Computed values

formula, space group, case, theory, remark, result
rhombohedral magnesium germanium nitride, R3m, "(0001)-plane biaxial strain: +1.5%, cell clamped out of plane", r2SCAN, -, strain energy per atom 5.625 meV/atom; mean in-plane stress (negative in compression) 5.215 GPa
β′-molybdenum trioxide, -, (001) in-plane biaxial strain of -0.5%, MACE-MPA-0 (machine-learned potential), doubtful, strain energy per atom 0.140 meV/atom; mean in-plane stress (negative in compression) -0.342 GPa
1T-hafnium disulfide, P3̄m1, [11̄00]–[0001] shear strain: +3.38%, LDA, -, "calculated direct gap Eg,dir 1.633 eV"
orthorhombic ZrTiGe₂S₈, Immm, -, r2SCAN, doubtful: it includes the strain energy of another functional's geometry, ΔHf -0.8 eV atom⁻¹